When a neutral O vacancy (3-fold site) in gamma-HMnO2 [P21/c] (32-atom cell) is calculated with r2SCAN, the total spin moment m$_s$ of the cell is 0.000 μB and the maximum spin magnetic moment on a single atom is 3.782 μB. We ran vdW-DF-cx on the (010) surface plane of orthorhombic PtPdGeSi [Pmc2$_1$] (18.5 Å slab) and found that its electronic density of states near the Fermi level (within about 0.2 eV) is 0.393 states/eV per atom.